First-principles data

| Compound | Symmetry | System | Method | Result |
|---|---|---|---|---|
| Cr2Fe | P-3m1 | at 2.5 GPa | SevenNet-l3i5 (machine-learned potential) | frequency of the lowest Γ-point optical mode (negative values denote imaginary frequencies) 134.9 1/cm |
| IKO6Pt | P312 | under biaxial strain of +1.5% in the (11-20) plane | MACE-MPA-0+D3(BJ) (machine-learned potential) | V/N 16 Å3/atom |